DFT results

Task: estimate the SOGGA11 result for delafossite CoPtO2 (+2.25% shear deformation between [1-100] and [0001]).
Answer: D(E) averaged from about 0.2 eV below to about 0.2 eV above EF 0.176 states/eV per atom, ⟨vF⟩ 6.260 10⁵ m/s, strain energy Es 1.210 meV per atom and shear stress 1.678 GPa

Task: estimate the r2SCAN+rVV10 result for a two-dimensional structure of ordered NbS1.5Te0.5.
Answer: D(E) averaged from about 0.2 eV below to about 0.2 eV above EF 0.761 states/eV per atom

Task: estimate the LDA result for NiCo5Fe2 (I4/mmm) (-3% [001] uniaxial strain, lateral dimensions fixed).
Answer: D(E) averaged from about 0.2 eV below to about 0.2 eV above EF 1.485 states/eV per atom, spin polarisation of the electronic states near the Fermi level 0.81 %, maximum local spin moment 2.190 Bohr magnetons, MCA energy (positive for easy-axis anisotropy) -0.037 meV per atom, magnetocrystalline anisotropy energy density (positive for an easy axis) -0.599 MJ/m³ and orbital part of the moment on the most strongly magnetic element 0.047 Bohr magnetons

Task: estimate the LDA result for infinite-layer NiLaO2.
Answer: D(E) averaged from about 0.2 eV below to about 0.2 eV above EF 0.311 states/eV per atom and ⟨vF⟩ 4.906 10⁵ m/s

Q: What does PBEsol give for Sc3As2Se (P-3m1) (+0.5% uniaxial deformation along [11-20])?
A: The D(E) averaged from about 0.2 eV below to about 0.2 eV above EF is 0.285 states/eV per atom, the strain energy Es is 0.168 meV per atom and the longitudinal stress in uniaxial tension (+) or compression (−) is 0.647 GPa.

Q: What does PBEsol give for Sn3AgNi3 (Cm)?
A: The D(E) averaged from about 0.2 eV below to about 0.2 eV above EF is 0.509 states/eV per atom.

Task: estimate the r2SCAN+rVV10 result for CoV3 (Pm-3n) ((110) biaxial strain, ε = -1%).
Answer: D(E) averaged from about 0.2 eV below to about 0.2 eV above EF 0.635 states/eV per atom, strain energy Es 3.277 meV per atom and mean in-plane stress (negative in compression) -4.363 GPa

Task: estimate the r2SCAN result for RuTi3 (Fm-3m) (at 5 gigapascals).
Answer: D(E) averaged from about 0.2 eV below to about 0.2 eV above EF 0.710 states/eV per atom, ⟨vF⟩ 4.178 10⁵ m/s, spin polarisation of the electronic states near the Fermi level -0.13 % and maximum local spin moment 1.228 Bohr magnetons

Q: What does LDA give for PdCaP (P6_3/mmc) ((10-10) biaxial strain, ε = -2%)?
A: The D(E) averaged from about 0.2 eV below to about 0.2 eV above EF is 0.641 states/eV per atom.

Q: What does PBEsol give for L10 IrNb?
A: The D(E) averaged from about 0.2 eV below to about 0.2 eV above EF is 0.811 states/eV per atom and the ⟨vF⟩ is 6.233 10⁵ m/s.

Task: estimate the SCAN+rVV10 result for SnHg2GeSb3P (P1).
Answer: D(E) averaged from about 0.2 eV below to about 0.2 eV above EF 0.051 states/eV per atom

Task: estimate the PBEsol result for Li4Cd5 (I4/mmm) (lattice parameters set to Au5Li4 values) (remark: doubtful).
Answer: D(E) averaged from about 0.2 eV below to about 0.2 eV above EF 0.285 states/eV per atom